Computed values

| formula | symmetry | method | remark | formation energy [eV per atom] |
|---|---|---|---|---|
| cubic BaF6Th | Fm-3m, No. 225 | r2SCAN | - | -4.24 |
| monoclinic CIn3N3Si | Pm, No. 6 | AM05 | doubtful: it includes the strain energy of another functional's geometry | -0.13 |
| tetragonal CoGa2LaZn | I-4m2, No. 119 | optB88-vdW | doubtful: it includes the strain energy of another functional's geometry | -0.40 |
| tetragonal Cd4PbSeTe4 | I4/mmm, No. 139 | HSE06 | - | -0.43 |
| trigonal CN2Ta5Zr | P3m1, No. 156 | HSE06 | doubtful: it includes the strain energy of another functional's geometry | -0.96 |
| monoclinic ordered Cd0.25Zn0.5Hg0.25Se0.25Te0.75 | Cm, No. 8 | LDA | doubtful: it includes the strain energy of another functional's geometry | -0.31 |
| rhombohedral Bi6O12W | R-3, No. 148 | PBEsol | - | -1.49 |
| Li2Na2HfTe4 | C222 | PBEsol | - | -0.67 |
| trigonal ordered MoS0.75Se0.5Te0.75 | P3m1, No. 156 | rev-vdW-DF2 | - | -0.60 |
| hexagonal Ag5In | P-6m2, No. 187 | r2SCAN+SOC | - | 0.03 |
| orthorhombic MoNW | Pmmn, No. 59 | LDA | - | -0.50 |
| Zn6Te5S | Cm | PET-OMat-S+D3(BJ) (machine-learned potential) | - | -0.36 |